Simulation summary

Calculations on TiCrNiAl (F-43m) (+2.4% uniaxial strain along [001]) with AM05+SOC yield a calculated electronic band gap of 0.00 eV.